Compound & Space group & Theory & Remark & Formation energy [eV per atom] \\
\hline
Mo3W5 & C2 & DFT-HSE06 & doubtful: it includes the strain energy of another functional's geometry & 0.00 \\